DFT results

Compound; Symmetry; Method; Result
BaSn3S4; Pm; DFT-HSE06; "electronic permittivity 9.31; refractive index 3.05; birefringence 0.323; reflectance below the gap 0.256; electronic polarisability 37.0 Å³ per formula unit"
BaGeS3; P21/c; r2SCAN and r2SCAN+rVV10; "electronic permittivity 4.97; ionic permittivity 8.54; refractive index 2.23; birefringence 0.188; reflectance below the gap 0.145; electronic polarisability 18.0 Å³ per formula unit"
CaMn2P2; I4/mmm; r2SCAN+U and HSE06; "electronic permittivity 10.6; ionic permittivity 36.2; refractive index 3.25; birefringence 0.103; reflectance below the gap 0.281; electronic polarisability 17.8 Å³ per formula unit"
BeS4Zn3; I-42m; DFT-HSE06; "electronic permittivity 5.11; refractive index 2.26; birefringence 0.006; reflectance below the gap 0.150; electronic polarisability 20.0 Å³ per formula unit"
CdBeTe2; Pmc21; r2SCAN and r2SCAN+rVV10; "electronic permittivity 7.23; ionic permittivity 2.39; refractive index 2.69; birefringence 0.071; reflectance below the gap 0.210; electronic polarisability 18.0 Å³ per formula unit"
C4Na2O8Sn; C2/c; DFT-r2SCAN; "electronic permittivity 2.80; ionic permittivity 5.29; refractive index 1.67; birefringence 0.129; reflectance below the gap 0.063; electronic polarisability 16.9 Å³ per formula unit"
IrLa2MgO6; R-3; PBEsol+U; "electronic permittivity 7.18; ionic permittivity 17.0; refractive index 2.68; birefringence 0.288; reflectance below the gap 0.208; electronic polarisability 19.6 Å³ per formula unit"
Ba2Gd(BO3)2Cl; P21/m; r2SCAN and HSE06; "electronic permittivity 3.03; ionic permittivity 8.62; refractive index 1.74; birefringence 0.087; reflectance below the gap 0.073; electronic polarisability 18.9 Å³ per formula unit"